Computed values

With DD-RSH-CAM, we obtain for substitutional Mo on the Al site in Al1 Sb1 an emission width at 300 K (hole capture at charge -1) of 0.23 eV.

Calculations on the gas-phase dissociative electron attachment e⁻ + SnMe(NMe2)2 → Sn(NMe2)2⁻ + CH3 with ωB97M-V//ωB97X-D3(BJ) (remark: not checked against measurements) yield a thermochemical threshold energy at 0 K of 0.50 eV.

With RPBE, we obtain for a near-interface C dangling bond (top-layer C_Si, three C–C back bonds) in model 4 of polar-face 4H-SiC/SiO₂ (0.9 Å into the 4H-SiC from interface 1, the Si face, (0001), of 4H-SiC against SiO2, total charge 0, reaction: C• + H2S → C-SH + H) (remark: one path at one site in one model; the released atom ends up bonded, not free; not checked against measurements) a forward barrier of 1.12 eV, a reverse barrier of 2.21 eV and a reaction energy (final less initial state) of -1.09 eV.

Calculations on the reaction Hf(NMe2)4 → C8H23HfN4* + H* (by C-H scission; Hf(NMe2)4 = tetrakis(dimethylamido)hafnium) at a full inhibitor layer of methoxytrimethylsilane (bound by SiMe3(OMe) → SiC4H11O* + ½ H2; 2.5 per nm²), less one molecule per cell, on bare ruthenium(0001) (supercell area 1.57 nm², p_gas = 10 Pa) with transition-state theory on r²SCAN+rVV10 (remark: not checked against measurements; a higher saddle may lie on the way; an unconfirmed saddle; no path to this product was searched; the inhibitors move aside, over an unknown barrier; with estimated vibrations) yield a log10 of the reverse rate constant in s⁻¹ (250 °C) of 6.1.

With r²SCAN on r²SCAN+rVV10 geometries, we obtain for a surface O atom (bonded to Si, and to O of the adsorbate; 2.5 Å below the adsorbate-free surface's top heavy atom) beside adsorbed atomic O on F-terminated α-cristobalite SiO₂(101) (4.9 F/nm²) (θ = 0.61 nm⁻²) (remark: a bond of the surface opens) a Bader charge of O (ground state) of -0.83 e.

With r2SCAN, we obtain for an O atom (bonded to 2 In, 1 Ga and 1 Zn; 2.88 Å from the defect) at interstitial H (charge -1; as a hydroxyl; nearest metals Ga at 2.4 Å, In at 2.6 Å, Ga at 2.6 Å, In at 3.0 Å and Zn at 3.1 Å) in amorphous multicomponent oxide with In, Ga and Zn cations in a mole ratio of 2:3:1 (remark: not checked against measurements; a learned potential made the glass; metals trap two of the electrons, and in HSE06 such forms are almost never as stable as charge +1; without the cell's charged background, about 0.2 eV higher per unit of positive charge; with the core hole its sign may differ) an initial-state O 1s binding-energy shift (relative to its element's mean in the defect-free film) of 0.23 eV and an initial-state O 1s binding-energy shift (relative to the same atom without the defect) of -0.01 eV.

Calculations on the reaction SiH(OH)(g) + e⁻ → SiH(g) + OH⁻(g) with PBE0-D3(BJ)//ωB97X-D3(BJ) (remark: not checked against measurements) yield a thermochemical threshold energy at 0 K of 3.37 eV.

With r2SCAN, we obtain for non-defect Ga-O bond near the interface of a-InGaZnO₄ covered by a-Al₂O₃ (1.1 Å into the amorphous InGaZnO4 from interface 2, total charge 0, reaction: Ga-O + H2 → Ga-H + H-O) (remark: one path at one site in one model; may include a change elsewhere in the stack; the bonds that change differ from those named; only H's modes are counted; not checked against measurements) a zero-point correction to the forward barrier (with hydrogen) of -0.058 eV, a zero-point correction to the forward barrier (with deuterium) of -0.041 eV, a zero-point correction to the reverse barrier (with hydrogen) of -0.102 eV, a zero-point correction to the reverse barrier (with deuterium) of -0.072 eV, a zero-point correction to the reaction energy (with hydrogen) of 0.044 eV and a zero-point correction to the reaction energy (with deuterium) of 0.031 eV.

Calculations on the gas-phase dissociation GeCl3(NEt2)⁻ → GeCl2(NEt2)⁻ + Cl with ωB97M-V//ωB97X-D3(BJ) (remark: not checked against measurements) yield a dissociation energy at 0 K of 2.11 eV.

With ωB97M-V//ωB97X-D3(BJ), we obtain for the gas-phase dissociation SnH3(tBu)⁺ → SnH3⁺ + tBu (remark: not checked against measurements) a dissociation energy at 0 K of 1.85 eV.

Calculations on the elementary step WOI₂* + * → WI₂* + O* on W(110) with optB88-vdW//rev-vdW-DF2 (remark: this method puts whole depositions too far uphill; a bond is so stretched that an adsorbate may be little more than its pieces) yield a reaction energy (each species adsorbed separately) of -0.57 eV.

With PBE0-D3(BJ)//ωB97X-D3(BJ), we obtain for the gas-phase dissociation WO2(OEt)2 → WO(OEt)2 + O (remark: not checked against measurements) a bond dissociation energy at 0 K of 6.92 eV.

Calculations on the monocation [Fe(CH₂N₅)(H₂O)₅]⁺ in water solution (octahedral, quintet, ligand bound by 1 ring N; ligand, in any protonation state: 5-aminotetrazolate) with B3LYP-D4/C-PCM with no outer waters yield a bond length from Fe to the ligand's ring N of 2.100 Å, a shortest bond length from Fe to water of 2.149 Å and a longest bond length from Fe to water of 2.202 Å.

Calculations on an isolated neutral Mn–Ba atom pair (lowest state found, head-on (180° c.m. scattering), c.m. energies) with scalar-relativistic ωB97M-V (remark: not checked against measurements) yield a distance of closest approach (at 3 eV) of 1.975 Å, a distance of closest approach (at 10 eV) of 1.641 Å, a distance of closest approach (at 30 eV) of 1.373 Å, a distance of closest approach (at 100 eV) of 1.095 Å, a distance of closest approach (at 300 eV) of 0.862 Å and a distance of closest approach (at 1000 eV) of 0.620 Å.

Calculations on gaseous ReS3 (name: rhenium trisulfide) with ωB97X-D3(BJ) yield a zero-point energy of 0.136 eV.

Calculations on the reaction RuF* + H* → Ru* + HF* on Ru/Si-terminated CsCl-type RuSi(110) with r²SCAN+rVV10//rev-vdW-DF2 (remark: the same calculation in rev-vdW-DF2 missed its lab check; the saddle is only one stage's, and another may be higher; DFT didn't follow the whole path; the top lies below the separated reactants or products) yield an activation barrier from the separately adsorbed reactants of 0.94 eV.

With HSE06, we obtain for substitutional Pd on the Si site in 4H-SiC [P6₃mc, #186] (h configuration on the Si sublattice, M(q = +1) = 1 μ_B, M(q = 0) = 2 μ_B) (remark: such barriers missed their lab check, and real ones can be far lower) a Marcus capture barrier (hole capture at charge 0) of 0.39 eV.

Calculations on Hf_Al at the 180° (101̄0) domain wall in wurtzite AlN (zigzag IDB*, εxx = εyy = +2% with z along the polar axis, charge q = +1, 1 defect per 93 Å² of domain wall) with r²SCAN+rVV10 (remark: not checked against measurements; uncorrected for its images' field, which can attract the wall) yield a binding energy to the wall (positive if they attract) of 0.067 eV and a size of its energy difference between the two domains of 0.000 eV.

Calculations on diamond-structure Si (Fd-3m) in which Ga replaces 0.463% of the atoms (N_Ga = 2.3×10²⁰ cm⁻³) (neutral dopants in a periodic supercell, undoped r2SCAN lattice parameters, without SOC) with r2SCAN (remark: not checked against measurements) yield a number of free holes per dopant of 1.

With harmonic transition-state theory on r²SCAN+rVV10//rev-vdW-DF2, we obtain for surface decomposition of TaF₂* to TaF* + F* on the Al termination of Al₃Ta(110) (remark: the same calculation in rev-vdW-DF2 missed its lab check on barriers; DFT didn't follow the whole path) a log10 of the forward rate constant in s⁻¹ (200 °C) of 4.1, a log10 of the forward rate constant in s⁻¹ (300 °C) of 5.6, a log10 of the forward rate constant in s⁻¹ (400 °C) of 6.6 and a log10 of the backward rate constant in s⁻¹ (300 °C, per site at unit coverages) of 7.9.

With RPBE + harmonic transition-state theory on rescaled r²SCAN geometries and vibrations, we obtain for diffusion of interstitial He in Si2 Ti1 [Fddd, #70] (with a the shortest axis and c the longest, in the fastest direction, along [001], under 1 bar of He, as if the solution stayed dilute and no compound formed) (remark: not checked against measurements) a log10 of the permeability in atoms/(m s) (100 °C) of -41.7, a log10 of the permeability in atoms/(m s) (400 °C) of -15.8 and a log10 of the permeability in atoms/(m s) (800 °C) of -3.7.

With ωB97M-V/SMD//B3LYP-D4, we obtain for the reaction of liquid water with GeH₂(SiH₃)-H (a cluster model of SiGe) that breaks the Ge-H bond (3 additional explicit water molecules, pure water, direct pathway without an adduct) (remark: this method missed its lab check; ωB97M-V's barriers for Ge and SiGe are far above those from measured etch rates) a Gibbs energy barrier at 25 °C (largest rise from the reactants or any minimum reached first) of 188.9 kJ/mol and a log10 of the Eyring rate per bond in s⁻¹ (25 °C, in pure water) of -20.3.

With r2SCAN, we obtain for an O atom (bonded to 1 In and 2 Ga; 3.66 Å from the defect) at interstitial H (charge -1; as a hydroxyl; nearest metals Ga at 2.4 Å, Zn at 2.6 Å, Zn at 2.6 Å, In at 2.8 Å and Ga at 2.9 Å) in amorphous multicomponent oxide with In, Ga and Zn cations in a mole ratio of 2:2:1 (remark: not checked against measurements; a learned potential made the glass; it may ionize in a larger cell; metals trap two of the electrons, and in HSE06 such forms are almost never as stable as charge +1; without the cell's charged background, about 0.2 eV higher per unit of positive charge; with the core hole its sign may differ) an initial-state O 1s binding-energy shift (relative to its element's mean in the defect-free film) of 0.41 eV and an initial-state O 1s binding-energy shift (relative to the same atom without the defect) of 0.17 eV.

With B2GP-PLYP-D3(BJ)//ωB97X-D3(BJ), we obtain for the gas-phase dissociative ionization e⁻ + AsPhCl2 → AsPhCl⁺ + Cl + 2 e⁻ (remark: not checked against measurements) a thermochemical threshold energy at 0 K of 10.62 eV.

Calculations on substitutional N on the O site in amorphous In-Ga-O (In:Ga = 1:1) (n-type limit (EF at the CBM), chemical potentials set by ½N₂ and ½O₂, original first shell of the O site: Ga at 1.81 Å, In at 2.05 and 2.21 Å) with HSE06 (remark: a learned potential made the glass; not checked against measurements, and a related check on crystals missed; a single hole may be bound too weakly; one site in one model) yield a formation energy (charge 0) of 4.84 eV.

With r²SCAN+rVV10, we obtain for polar orthorhombic (Pca21) ZrO2 with Mn on 6.25% of the cation sites and compensating vacancies on 3.12% of the O sites (stress-free, one quasi-random Zr30Mn2O62 cell) an effective coordination number of Mn of 5.5, a mean bond length of Mn of 2.165 Å, an effective coordination number of Zr of 6.6, a mean bond length of Zr of 2.139 Å, an effective coordination number of O of 3.4 and a mean bond length of O of 2.139 Å.

Calculations on the gas-phase reaction Ge2H6 + H2O → GeH3(OH) + GeH4 with transition-state theory on ωB97M-V//PBE0-D3(BJ) (remark: not checked against measurements; the barrier from the reactants' complex may be much higher) yield a log10 of the rate per molecule in s⁻¹ under 100 Pa of the co-reactant (200 °C) of -17.5, a log10 of the rate per molecule in s⁻¹ under 100 Pa of the co-reactant (300 °C) of -13.8 and a log10 of the rate per molecule in s⁻¹ under 100 Pa of the co-reactant (400 °C) of -11.2.

Calculations on substitutional Ta on the Ni site in Al1 Ni1 [Pm3̄m, #221] with RPBE + defect scattering theory (remark: not checked against measurements) yield a residual resistivity in the dilute limit of 21.0 μΩ cm per at.%.

Calculations on an In atom (with a share of the trapped electrons; neighbours O at 2.21, 2.27, 2.36 and 2.41 Å; nearest metal Zn at 2.82 Å; 1.48 Å from the defect) at an O vacancy (charge 0; the missing O was bonded to 1 In and 3 Zn; nearest metals In at 1.5 Å, Zn at 1.7 Å, Zn at 2.4 Å, Zn at 2.4 Å and In at 3.4 Å) in a-In-Zn-O (cation ratio In:Zn = 1:1) with r2SCAN (remark: a learned potential made the glass) yield a gain of s electrons in the atom's sphere (relative to the same atom without the defect) of 0.21.

Calculations on Al(CH3CH(CH2)CH3)2(acac) adsorbed on Al-terminated RuAl(100) (acac: acetylacetonate) with RPBE//rev-vdW-DF2 (remark: the same calculation in rev-vdW-DF2 missed its lab check) yield an adsorption energy (negative if bound) of -0.70 eV and a formation energy (against Al(s), CH4(g), H2O(g) and H2(g)) of 10.22 eV.

With B2GP-PLYP-D3(BJ)//ωB97X-D3(BJ), we obtain for the gas-phase dissociative electron attachment e⁻ + Hf(NMe2)2(NEtMe) → Hf(NMe2)2⁻ + NEtMe (remark: not checked against measurements) a thermochemical threshold energy at 0 K of 3.83 eV.

Calculations on interstitial O in amorphous In-Zn oxide (In:Zn = 5:1) (at a site where it rests at charge 0 as a peroxide ion, with O bonded to In at 2.19 Å, In at 2.26 Å, In at 2.37 Å, and O bonded to In at 2.18 Å, Zn at 2.20 Å, In at 2.23 Å, Fermi level at the conduction band minimum, against ½O2) with HISS (remark: a learned potential made the glass; not checked against measurements, and a related check on crystals missed; one site in one model) yield a formation energy (charge 0) of 0.41 eV and a formation energy (charge -2) of -1.41 eV.